PbTe (11-20) (P63/mmc, #194), 13.5 Å thick layer | DFT (r2SCAN) | mean nearest-neighbour distance: 3.107 Å | film thickness measured between the outermost atomic centers: 11.59 Å | separation of the closest pair of atoms: 3.069 Å
Ba6Pd2Zn (11-20) (P-31m, #162), 15.7 Å thick layer | DFT (r2SCAN) | E_surf: 0.5 J/m^2
Hf2ZrAgN (P4/mmm), neutral B interstitial, 30-atom cell, from the pure elements | DFT-PBEsol | defect formation enthalpy ΔH_f: -0.1 eV
AgZn2GaSe4 (Fmm2, #42) | r2SCAN+D3(BJ) | direction-averaged hole mass m_h (harmonic mean): 0.305 mₑ